DFT results

## Nb4AsP3 (Pc, No. 7), As_{P}⁰ defect (site 1 of 3), 32-atom supercell, elemental reference states
r2SCAN+rVV10 results
E_form: 0.69 eV

## AlSc4YN6 (Pm, No. 6), V_{N}⁰ defect (next to 1 Al and 5 Sc), 24-atom supercell, elemental reference states
PBEsol results
E_form: 3.37 eV

## BiAu5Mg (P4/mmm, No. 123), Au_{i}⁰ defect, 28-atom supercell, elemental reference states
HSE06 results
remark: doubtful: it includes the strain energy of another functional's geometry
E_form: -0.45 eV

## AlAu5Pd6 (Immm, No. 71), V_{Pd}⁰ defect (next to 1 Al, 7 Au and 5 Pd), 24-atom supercell, elemental reference states
r²SCAN results
E_form: 0.97 eV

## CsRbC2 (Pnma), neutral Cs-on-Rb antisite, 32-atom cell, from the pure elements
PBEsol results
E_form: 0.06 eV

## VTi2Ge2 (P4/mbm, No. 127), Ti_{Ge}⁰ defect, 30-atom supercell, elemental reference states
LDA results
remark: doubtful: it includes the strain energy of another functional's geometry
E_form: 2.72 eV

## Cd2SeTe (Pmm2), neutral Te vacancy (site 1 of 3), 24-atom cell, from the pure elements
HSE06 results
remark: doubtful: it includes the strain energy of another functional's geometry
E_form: 2.84 eV

## Sn3Ge3Si8 (P1, No. 1), Ge_{Si}⁰ defect (site 2 of 8), 42-atom supercell, elemental reference states
SG4 results
remark: doubtful: it includes the strain energy of another functional's geometry
E_form: -0.07 eV

## Mn3Si (Pmmn), neutral Mn-on-Si antisite, 32-atom cell, Mn-rich
PBEsol results
remark: doubtful
E_form: -0.02 eV

## PbPtAsO6 (P312, No. 149), Li_{i}⁰ defect, 27-atom supercell, elemental reference states
r²SCAN results
E_form: -3.23 eV

## MoNb2Zr3N6 (P-6m2, No. 187), V_{N}⁰ defect (site 2 of 3), 48-atom supercell, elemental reference states
SG4 results
remark: doubtful: it includes the strain energy of another functional's geometry
E_form: 3.21 eV

## Ga5InMg6 (C2/m, No. 12), Ga_{i}⁰ defect, 24-atom supercell, elemental reference states
optB86b-vdW results
remark: doubtful: it includes the strain energy of another functional's geometry
E_form: 1.00 eV

## La4Cu2O (I4/mmm), neutral O vacancy, 35-atom cell, from the pure elements
HSE06 results
remark: doubtful: it includes the strain energy of another functional's geometry
E_form: 6.50 eV

## CdHgSe2 (I-42d), neutral Cd vacancy, 32-atom cell, from the pure elements
MS1 results
remark: doubtful: it includes the strain energy of another functional's geometry
E_form: 2.97 eV

## Sr4As2Te (I41/amd, No. 141), Te_{As}⁰ defect, 28-atom supercell, elemental reference states
PBEsol results
E_form: -0.33 eV

## Mo2NbTa3 (P4/mmm, No. 123), Nb_{Ta}⁰ defect (8-fold site), 24-atom supercell, elemental reference states
r2SCAN+SOC results
remark: doubtful: it includes the strain energy of another functional's geometry
E_form: 0.14 eV

## Mo3W3Ta2 (Pmm2, No. 25), O_{i}⁰ defect, 32-atom supercell, elemental reference states
r²SCAN results
E_form: -0.81 eV

## PdPt8Ca2Sr (C2/m, No. 12), V_{Pt}⁰ defect (7-fold site), 36-atom supercell, elemental reference states
PBEsol results
E_form: 2.05 eV

## Sn4Ge3 (P1, No. 1), V_{Ge}⁰ defect (site 5 of 6), 28-site supercell, μ_Ge at the Ge-rich limit
BEEF-vdW results
remark: doubtful: it includes the strain energy of another functional's geometry
E_form: 0.47 eV

## GaPtIrMn (I-4m2, No. 119), V_{Ga}⁰ defect, 32-atom supercell, elemental reference states
MACE-MPA-0 (machine-learned potential) results
E_form: 2.40 eV

## AlCuPdRh (F-43m, No. 216), Cu_{Rh}⁰ defect, 32-atom supercell, elemental reference states
N12 results
E_form: 0.79 eV

## InGa5P6 (P-4m2), neutral In-on-P antisite (site 1 of 3), 24-atom cell, from the pure elements
PET-OMat-S (machine-learned potential) results
E_form: 2.76 eV

## Cu3Fr3As2 (R-3m, No. 166), V_{Cu}⁰ defect, 32-atom supercell, elemental reference states
r²SCAN results
E_form: 0.67 eV

## Ga4Pt6Sr (P-6m2, No. 187), V_{Ga}⁰ defect (9-fold site), 33-atom supercell, elemental reference states
PET-MAD-S 1.6 (machine-learned potential) results
E_form: 2.17 eV